At the PBEsol on r2SCAN geometries level, dissolved Cd in NbN (space group P-6m2) (rich limits set by the pure elements or spontaneous vacancies, ignoring other compounds) (remark: not checked against measurements; a structure wasn't relaxed in its final electronic state; a lower, disordered structure isn't counted; this route is in doubt) shows an equilibrium activation energy of diffusion as an interstitial, from its most stable site (Nb-rich) of 10.63 eV and an equilibrium activation energy of diffusion as an interstitial, from its most stable site (N-rich) of 13.29 eV.

According to optB86b-vdW on r2SCAN geometries, Pt solute in Ta4N5 (space group No. 87) (element-rich limits at μi = μi(pure element) or where a vacancy formation energy reaches zero, other compounds neglected) (remark: not checked against measurements) has an equilibrium activation energy of diffusion as an interstitial, from its most stable site (Ta-rich) of 7.25 eV and an equilibrium activation energy of diffusion as an interstitial, from its most stable site (N-rich) of 5.86 eV.

According to PBEsol on r2SCAN geometries, Au solute in rhodium silicide (space group No. 62) (element-rich limits at μi = μi(pure element) or where a vacancy formation energy reaches zero, other compounds neglected) (remark: not checked against measurements) has an equilibrium activation energy of diffusion as an interstitial, from its most stable site (Rh-rich) of 3.10 eV and an equilibrium activation energy of diffusion as an interstitial, from its most stable site (Si-rich) of 4.77 eV.

At the RPBE on r2SCAN geometries level, Ge solute in ditantalum nitride (space group No. 162) (element-rich limits at μi = μi(pure element) or where a vacancy formation energy reaches zero, other compounds neglected) (remark: not checked against measurements; a lower, disordered structure isn't counted; this route is in doubt) shows an equilibrium activation energy of diffusion as an interstitial, from its most stable site (Ta-rich) of 3.83 eV and an equilibrium activation energy of diffusion as an interstitial, from its most stable site (N-rich) of 5.00 eV.

According to PBEsol on r2SCAN geometries, Co solute in niobium disilicide (space group No. 180) (element-rich limits at μi = μi(pure element) or where a vacancy formation energy reaches zero, other compounds neglected) (remark: not checked against measurements) has an equilibrium activation energy of diffusion as an interstitial, from its most stable site (Nb-rich) of 2.84 eV and an equilibrium activation energy of diffusion as an interstitial, from its most stable site (Si-rich) of 3.39 eV.

According to RPBE on r2SCAN geometries, Li solute in titanium disilicide (space group No. 63) (element-rich limits at μi = μi(pure element) or where a vacancy formation energy reaches zero, other compounds neglected) (remark: not checked against measurements) has an equilibrium activation energy of diffusion as an interstitial, from its most stable site (Ti-rich) of 4.59 eV and an equilibrium activation energy of diffusion as an interstitial, from its most stable site (Si-rich) of 3.90 eV.